{"compound": "ordered Si0.5Ge0.1Sn0.4", "space_group": "I-4m2, #119", "method": "LDA", "energy of formation [eV per atom]": 0.14}
{"compound": "Ge3Si3C2", "space_group": "Pmm2", "system": "at 3 GPa", "method": "LDA", "density of states within about 0.2 eV of the Fermi level [states/eV per atom]": 0.083}
{"compound": "In2AlPSb2", "space_group": "Cm, #8", "method": "HSE06", "lowest optical phonon at the zone centre (negative if imaginary) [cm⁻¹]": 53.47}
{"compound": "TiTaCN", "space_group": "P31m, #157", "method": "LAK", "energy of formation [eV per atom]": -0.76}
{"compound": "pyrite-type SiN2", "system": "+1% strain applied along the [110] axis", "method": "r²SCAN+D3(BJ)", "remark": "without LO-TO splitting", "top optical phonon [cm⁻¹]": 1026}
{"compound": "Al3PAs2", "space_group": "I-4m2", "system": "at 3 GPa", "method": "r2SCAN", "calculated band gap [eV]": 1.74}
{"compound": "Au2CrO2", "space_group": "P-3m1, #164", "method": "PBEsol", "lowest optical phonon at the zone centre (negative if imaginary) [cm⁻¹]": 25.05}
{"compound": "HgIn4Sb4S", "space_group": "R3m, #160", "system": "+1% strain applied along the [1-100] axis", "method": "r2SCAN", "energy relative to the unstrained cell [meV/atom]": 0.465, "uniaxial stress, positive in tension [GPa]": 0.457}